orthorhombic WV2IrO8 (space group Imm2, #44), (010)-oriented surface, 9.9 Å film
functional: MACE-MPA-0 (machine-learned potential)
surface energy σ: 0.8 J/m²

rhombohedral SrCo4O8 (space group R-3m, #166), neutral interstitial cobalt, 26-atom cell
functional: BEEF-vdW
DOS near E_F (about ±0.4 eV): 0.651 states/eV per atom
electron spin polarization in an energy window around E_F: -37.31 %
M_tot per cell: 4.989 Bohr magnetons
maximum atom-resolved spin moment: 2.313 Bohr magnetons

MgSc2VO6 (space group P1), neutral V interstitial, 30-atom cell, from the pure elements
functional: GGA-PBEsol
defect formation enthalpy ΔH_f: 0.4 eV

cubic CaTcF6 (space group Fm-3m, #225)
functional: r²SCAN
cell length a: 8.347 Å
density: 2.878 g/cc
mean nearest-neighbor separation: 1.971 Å
minimum interatomic distance: 1.932 Å